DFT results

crystal; symmetry; functional; surface energy σ [J/m²]
Pb2MoO5 (1 1 0); C2/m; r2SCAN+rVV10; 0.46